First-principles data

| crystal | theory | remark | reaction energy with each species adsorbed separately [eV] |
|---|---|---|---|
| CH₂OH(a) → CH₂(a) + OH(a) on the molybdenum (111) surface | RPBE//rev-vdW-DF2 | not checked against measurements | -1.28 |